First-principles data

With MACE-MPA-0 (machine-learned potential), we obtain for KNa$_{2}$POS$_{3}$ (Cm, #8) ((001) biaxial strain, ε = +3%) a volume of 22.6 A^3/atom.
Calculations on K$_{5}$CuO$_{4}$ (C2/m, #12) with DFT-r2SCAN yield a mean bond length between the K site and its 4 nearest neighbours of 2.655 Å.
Calculations on ZrPd2In (Fm-3m) with DFT-r2SCAN yield a lowest zone-center optical phonon frequency (negative if imaginary) of 79.28 cm-1.
With DFT-PBEsol, we obtain for Ba2SeH2 (P-3m1) a calculated bandgap energy of 1.82 eV.
Calculations on ScCu$_{2}$Au$_{2}$Sn (Imm2, #44) with LDA (VWN) yield a N(E) within ~0.4 eV of E$_{F}$ of 0.527 states/eV per atom.
Calculations on CuHg$_{2}$GaSe$_{4}$ (I-4, #82) (+2.25% shear, axes [110] and [001]) with AM05 yield a strain-induced change in total energy of 1.151 meV per atom and a shearing stress of 0.617 GPa.
With rVV10, we obtain for TiTe$_{3}$ (Cmcm, #63) a crystallographic density D$_{x}$ of 6.248 g/cm^3, an average nearest-neighbor distance of 2.864 Å, an a-axis lattice constant of 6.027 Å, a unit-cell parameter b of 20.07 Å, a lattice constant c of 3.785 Å and a mean radius of the first coordination shell around the tellurium site of 2.993 Å.
With SevenNet-0 (machine-learned potential), we obtain for spinel MgV2O4 (Fd-3m) (-1.6% uniaxial strain along [001]) (remark: not the ground state) a lowest zone-center optical phonon frequency (negative if imaginary) of 38.22 cm-1.
With WC, we obtain for YLuB$_{2}$ (P-1, #2) a N(E) within ~0.4 eV of E$_{F}$ of 0.631 states/eV per atom.
Calculations on GaBP$_{2}$ (Cm, #8) with DFT-PBEsol (remark: doubtful) yield a ⟨ε$_{∞}$⟩ of 10.96 and a directionally averaged long-wavelength refractive index of 3.310.
With DFT-PBEsol, we obtain for ZrRhPtPd (Pmmm, #47) a resistivity ρ at 300 K of 18.1 micro-ohm cm.
Calculations on ordered Ga$_{0.5}$In$_{0.5}$S$_{0.5}$Se$_{0.5}$ (R3m, #160) with WC (remark: doubtful: it includes the strain energy of another functional's geometry) yield an enthalpy of formation of -0.42 eV atom⁻¹.
Calculations on Ni$_{6}$BSn$_{2}$ (Fm-3m, #225) with DFT-PBEsol yield a polycrystalline Poisson's ratio ν (Hill average) of 0.377, a longitudinal wave velocity of the polycrystalline aggregate of 5.240 km/s, an isotropic aggregate V$_{S}$ of 2.332 km/s and an elastic Debye temperature θ$_{D}$ of 343.7 K.
With DFT-PBEsol, we obtain for ordered LiIn$_{0.5}$Ga$_{0.5}$O$_{2}$ (I-4, #82) (12 GPa) a volume of 10.5 A^3/atom.
Calculations on TaSi (P2$_{1}$3, #198) with SCAN yield a N(E) within ~0.2 eV of E$_{F}$ of 0.300 states/eV per atom.
With DFT-r2SCAN, we obtain for Ta$_{2}$NbCo$_{6}$Cu$_{3}$ (Immm, #71) a volume of 12.1 A^3/atom.